Calculated properties

r2SCAN+D3(BJ)-ATM predicts that chalcopyrite GeMgP₂ has a formation energy per atom of -0.40 eV/atom.
rSCAN predicts that Pt₃Rh (Pm-3m, no. 221) has a formation energy per atom of -0.01 eV/atom.
PET-OMat-S (machine-learned potential) gives Rb6H4IBr (C2/m) a formation energy per atom of -0.66 eV/atom.
DFT-PBEsol predicts that Ga₅In₂Sb₇ (R3m, no. 160) has a formation energy per atom of -0.09 eV/atom.
TM gives Ca2CuNi2 (Immm) (remark: doubtful: it includes the strain energy of another functional's geometry) a formation energy per atom of -0.02 eV/atom.
DFT-r2SCAN predicts that Co₂MgMn (P4/mmm, no. 123) has a formation energy per atom of 0.12 eV/atom.
DFT-HSE06 gives Al₅AsNP₃ (R3m, no. 160) (remark: doubtful: it includes the strain energy of another functional's geometry) a formation energy per atom of -0.62 eV/atom.
PET-MAD-S 1.6 (machine-learned potential) predicts that In₂Rh (Fm-3m, no. 225) has a formation energy per atom of -0.41 eV/atom.